Calculated properties

Rb$_{2}$GaTiCl$_{6}$ (rubidium gallium titanium chloride) (C2/m) | r²SCAN+U | ρ: 2.57 g/cm3 | decomposition energy (negative if stable): 77 meV per atom